DFT results

At the MACE-MPA-0 (machine-learned potential) level, InAsP2Se6 [P2_1, No. 4] (remark: doubtful: it relaxed to a cell whose proportions differ from the given one's by over 8%) shows a Voigt–Reuss–Hill shear modulus of 3.74 GPa, an E_Hill of 9.56 GPa, a highest Γ-point phonon frequency of the simulation cell of 455.6 cm-1, a Poisson's ratio (Voigt–Reuss–Hill average) of 0.277, an isotropic aggregate V_P of 1.742 km/s and an isotropic aggregate V_S of 0.967 km/s.
At the EAM (force field) level, CoPd3PtNi4 [Fmm2] shows a Voigt–Reuss–Hill shear modulus of 53.88 GPa, an E_Hill of 146.9 GPa, a highest Γ-point phonon frequency of the simulation cell of 239.9 cm-1, an enthalpy of mixing ΔH_mix from the I4/mmm end members CoPt4Ni4 and CoPd4Ni4 of 15.70 meV/atom, a Poisson's ratio (Voigt–Reuss–Hill average) of 0.364 and an isotropic aggregate V_P of 4.629 km/s.
At the PET-OMAD-S (machine-learned potential) level, Cu4Ge2SeSTe4 [Cm, No. 8] shows a Voigt–Reuss–Hill shear modulus of 20.22 GPa, an E_Hill of 54.53 GPa, a highest Γ-point phonon frequency of the simulation cell of 293.3 cm-1, an enthalpy of mixing ΔH_mix from the Imm2 end members Cu2GeSeTe2 and Cu2GeSTe2 of 0.666 meV/atom, a Poisson's ratio (Voigt–Reuss–Hill average) of 0.348 and an isotropic aggregate V_P of 3.840 km/s.
According to MEAM (force field), Fe5Mn2Ni5 [C2/m, No. 12] has a Voigt–Reuss–Hill shear modulus of 61.53 GPa, an E_Hill of 164.4 GPa, a highest Γ-point phonon frequency of the simulation cell of 263.8 cm-1, a Poisson's ratio (Voigt–Reuss–Hill average) of 0.336, an isotropic aggregate V_P of 5.547 km/s and an isotropic aggregate V_S of 2.755 km/s.
At the GGA-PBEsol level, YRhCd4 [F-43m] shows a Voigt–Reuss–Hill shear modulus of 47.39 GPa, an E_Hill of 122.4 GPa, a C11 of 160.1 GPa, a C12 of 66.41 GPa, a C44 of 47.77 GPa and a highest Γ-point phonon frequency of the simulation cell of 270.8 cm-1.
According to MACE-MPA-0 (machine-learned potential), FeAg6Cu2 [Fmmm, No. 69] has a Voigt–Reuss–Hill shear modulus of 32.11 GPa, an E_Hill of 86.60 GPa, a highest Γ-point phonon frequency of the simulation cell of 187.9 cm-1, a Poisson's ratio (Voigt–Reuss–Hill average) of 0.349, an isotropic aggregate V_P of 3.818 km/s and an isotropic aggregate V_S of 1.840 km/s.
At the MACE-MPA-0+D3(BJ) (machine-learned potential) level, Ag2Se3STa2O14 [Pm] shows a Voigt–Reuss–Hill shear modulus of 28.89 GPa, an E_Hill of 68.21 GPa, a highest Γ-point phonon frequency of the simulation cell of 906.1 cm-1, an enthalpy of mixing ΔH_mix from the Cmcm end members AgSe2TaO7 and AgS2TaO7 of 1.008 meV/atom and a Poisson's ratio (Voigt–Reuss–Hill average) of 0.180.
According to DFT-LDA, Sb2SSe2 [R-3m, No. 166] has a Voigt–Reuss–Hill shear modulus of 29.53 GPa, an E_Hill of 73.55 GPa, a C11 of 106.3 GPa, a C12 of 28.95 GPa, a C13 of 31.00 GPa and a C33 of 56.68 GPa.
At the PET-OMat-S+D3(BJ) (machine-learned potential) level, ScSbSe2S [Pm, No. 6] shows a Voigt–Reuss–Hill shear modulus of 17.98 GPa, an E_Hill of 46.22 GPa, a highest Γ-point phonon frequency of the simulation cell of 287.4 cm-1, an enthalpy of mixing ΔH_mix from the P21/m end members ScSbSe3 and ScSbS3 of 5.834 meV/atom and a Poisson's ratio (Voigt–Reuss–Hill average) of 0.285.
According to EAM (force field), Ni6Cu7Al [Amm2, No. 38] has a Voigt–Reuss–Hill shear modulus of 44.86 GPa, an E_Hill of 117.8 GPa and a Poisson's ratio (Voigt–Reuss–Hill average) of 0.312.
At the PET-OMat-S (machine-learned potential) level, SnPb5SeS5 [Pm, No. 6] shows a Voigt–Reuss–Hill shear modulus of 19.81 GPa, an E_Hill of 51.04 GPa, a highest Γ-point phonon frequency of the simulation cell of 220.5 cm-1, a Poisson's ratio (Voigt–Reuss–Hill average) of 0.288, an isotropic aggregate V_P of 3.074 km/s and an isotropic aggregate V_S of 1.676 km/s.
According to MACE-MPA-0 (machine-learned potential), AgMnBr3 [C2/m, No. 12] has a Voigt–Reuss–Hill shear modulus of 5.81 GPa, an E_Hill of 15.16 GPa, a Poisson's ratio (Voigt–Reuss–Hill average) of 0.305, an isotropic aggregate V_P of 2.143 km/s, an isotropic aggregate V_S of 1.134 km/s and a Debye temperature from elastic constants of 122.0 K.
At the PET-MAD-S 1.6 (machine-learned potential) level, Sc5RuAu4 [P4/mmm, No. 123] shows a Voigt–Reuss–Hill shear modulus of 47.28 GPa, an E_Hill of 123.9 GPa, a C11 of 170.8 GPa, a C12 of 72.05 GPa, a C13 of 85.54 GPa and a C33 of 152.6 GPa.
At the PET-MAD-S 1.6+D3(BJ) (machine-learned potential) level, H3SeBr [R3m, No. 160] (remark: doubtful: it relaxed to a cell whose proportions differ from the given one's by over 8%) shows a Voigt–Reuss–Hill shear modulus of 6.22 GPa, an E_Hill of 16.31 GPa, a C11 of 31.64 GPa, a C12 of 15.53 GPa, a C13 of 11.90 GPa and a C33 of 11.78 GPa.
According to PET-OMAD-S (machine-learned potential), TaNb5W [Cm, No. 8] has a Voigt–Reuss–Hill shear modulus of 31.54 GPa, an E_Hill of 88.98 GPa, a highest Γ-point phonon frequency of the simulation cell of 209.8 cm-1, an enthalpy of mixing ΔH_mix from the C2/m end members Ta6W and Nb6W of 4.019 meV/atom, a Poisson's ratio (Voigt–Reuss–Hill average) of 0.411 and an isotropic aggregate V_P of 4.274 km/s.
According to PET-OMat-S (machine-learned potential), AgZn4 [Immm, No. 71] has a Voigt–Reuss–Hill shear modulus of 18.78 GPa, an E_Hill of 51.88 GPa, a Poisson's ratio (Voigt–Reuss–Hill average) of 0.381, an isotropic aggregate V_P of 3.528 km/s, an isotropic aggregate V_S of 1.545 km/s and a Debye temperature from elastic constants of 207.9 K.
At the PET-OMat-S (machine-learned potential) level, Cd4ZnSe5 [R3m, No. 160] shows a Voigt–Reuss–Hill shear modulus of 16.80 GPa, an E_Hill of 44.88 GPa, a C11 of 70.52 GPa, a C12 of 33.21 GPa, a C13 of 30.27 GPa and a C33 of 81.50 GPa.
At the MACE-MPA-0 (machine-learned potential) level, Ti3Ni3GeSi2 [P-62m, No. 189] shows a Voigt–Reuss–Hill shear modulus of 71.46 GPa, an E_Hill of 184.9 GPa, a C11 of 216.7 GPa, a C12 of 87.52 GPa, a C13 of 131.7 GPa and a C33 of 218.3 GPa.
According to PET-OMAD-S (machine-learned potential), WMoPt4 [P4/mmm, No. 123] has a Voigt–Reuss–Hill shear modulus of 108.4 GPa, an E_Hill of 286.9 GPa, a C11 of 442.7 GPa, a C12 of 149.1 GPa, a C13 of 212.9 GPa and a C33 of 406.6 GPa.
According to PET-MAD-S 1.6 (machine-learned potential), Ca3Ag6SnSi5 [Fmm2] has a Voigt–Reuss–Hill shear modulus of 34.56 GPa, an E_Hill of 89.82 GPa, a highest Γ-point phonon frequency of the simulation cell of 440.3 cm-1, an enthalpy of mixing ΔH_mix from the I4/mmm end members CaAg2Si2 and CaAg2Sn2 of 14.99 meV/atom, a Poisson's ratio (Voigt–Reuss–Hill average) of 0.299 and an isotropic aggregate V_P of 4.604 km/s.
At the SevenNet-0 (machine-learned potential) level, Sr5CaSn10 [Amm2, No. 38] shows a Voigt–Reuss–Hill shear modulus of 7.52 GPa, an E_Hill of 20.71 GPa, a highest Γ-point phonon frequency of the simulation cell of 130.4 cm-1, an enthalpy of mixing ΔH_mix from the Cmcm end members Sr3Sn5 and Ca3Sn5 of 2.101 meV/atom, a Poisson's ratio (Voigt–Reuss–Hill average) of 0.377 and an isotropic aggregate V_P of 2.637 km/s.
According to MACE-MPA-0 (machine-learned potential), ZrNi2Sn [P6_3/mmc, No. 194] has a Voigt–Reuss–Hill shear modulus of 77.06 GPa, an E_Hill of 199.5 GPa, a C11 of 278.2 GPa, a C12 of 135.6 GPa, a C13 of 87.77 GPa and a C33 of 281.7 GPa.
According to PET-OMat-S (machine-learned potential), Sc4Ni4Ga3Si [P2/m] has a Voigt–Reuss–Hill shear modulus of 64.05 GPa, an E_Hill of 161.4 GPa, a highest Γ-point phonon frequency of the simulation cell of 359.3 cm-1, an enthalpy of mixing ΔH_mix from the Imma end members ScNiGa and ScNiSi of 0.961 meV/atom, a Poisson's ratio (Voigt–Reuss–Hill average) of 0.260 and an isotropic aggregate V_P of 5.748 km/s.
At the PET-OMat-S (machine-learned potential) level, Cd3HgSe2S2 [Amm2, No. 38] shows a Voigt–Reuss–Hill shear modulus of 15.90 GPa, an E_Hill of 42.92 GPa, a highest Γ-point phonon frequency of the simulation cell of 249.3 cm-1, an enthalpy of mixing ΔH_mix from the Amm2 end members Cd3HgS4 and Cd3HgSe4 of 5.393 meV/atom, a Poisson's ratio (Voigt–Reuss–Hill average) of 0.350 and an isotropic aggregate V_P of 3.507 km/s.
At the PET-MAD-S 1.6 (machine-learned potential) level, TiRu3P2 [Pmc2_1, No. 26] shows a Voigt–Reuss–Hill shear modulus of 72.07 GPa, an E_Hill of 193.6 GPa, a Poisson's ratio (Voigt–Reuss–Hill average) of 0.343, an isotropic aggregate V_P of 5.931 km/s, an isotropic aggregate V_S of 2.901 km/s and a Debye temperature from elastic constants of 408.9 K.
At the PET-OMat-S (machine-learned potential) level, Sc8Ag4LiMg2Cu [Imm2, No. 44] shows a Voigt–Reuss–Hill shear modulus of 24.95 GPa, an E_Hill of 66.19 GPa, a highest Γ-point phonon frequency of the simulation cell of 343.9 cm-1, an enthalpy of mixing ΔH_mix from the Amm2 end members Sc4Ag2MgCu and Sc4Ag2LiMg of 1.402 meV/atom, a Poisson's ratio (Voigt–Reuss–Hill average) of 0.326 and an isotropic aggregate V_P of 4.588 km/s.
According to MACE-MPA-0 (machine-learned potential), LaY3Bi2AsTe [C2/m, No. 12] has a Voigt–Reuss–Hill shear modulus of 33.05 GPa, an E_Hill of 82.84 GPa, a highest Γ-point phonon frequency of the simulation cell of 173.8 cm-1, an enthalpy of mixing ΔH_mix from the P2/m end members La4Bi2AsTe and Y4Bi2AsTe of 22.50 meV/atom, a Poisson's ratio (Voigt–Reuss–Hill average) of 0.253 and an isotropic aggregate V_P of 3.789 km/s.
At the rev-vdW-DF2 level, CdPbS2 [C2/m, No. 12] shows a Voigt–Reuss–Hill shear modulus of 27.35 GPa, an E_Hill of 71.22 GPa, a Poisson's ratio (Voigt–Reuss–Hill average) of 0.302, an isotropic aggregate V_P of 3.816 km/s, an isotropic aggregate V_S of 2.032 km/s and a Debye temperature from elastic constants of 234.2 K.
According to PET-OMat-S (machine-learned potential), Ti3V2N4 [C2/m, No. 12] has a Voigt–Reuss–Hill shear modulus of 122.3 GPa, an E_Hill of 308.4 GPa, a Poisson's ratio (Voigt–Reuss–Hill average) of 0.261, an isotropic aggregate V_P of 8.330 km/s, an isotropic aggregate V_S of 4.741 km/s and a Debye temperature from elastic constants of 722.9 K.
At the SevenNet-0 (machine-learned potential) level, Fe3Al2Ge [P6_3/mmc, No. 194] shows a Voigt–Reuss–Hill shear modulus of 55.47 GPa, an E_Hill of 150.5 GPa, a C11 of 259.8 GPa, a C12 of 155.9 GPa, a C13 of 114.3 GPa and a C33 of 288.9 GPa.
At the PET-OMAD-S (machine-learned potential) level, NbRhPtPd [I-4m2] shows a Voigt–Reuss–Hill shear modulus of 105.7 GPa, an E_Hill of 276.6 GPa, a C11 of 328.4 GPa, a C12 of 192.5 GPa, a C13 of 192.3 GPa and a C33 of 362.9 GPa.
According to PET-OMat-S+D3(BJ) (machine-learned potential), BiSbSe2Te [R3m] has a Voigt–Reuss–Hill shear modulus of 17.83 GPa, an E_Hill of 45.33 GPa, a C11 of 65.98 GPa, a C12 of 20.95 GPa, a C13 of 23.84 GPa and a C33 of 37.74 GPa.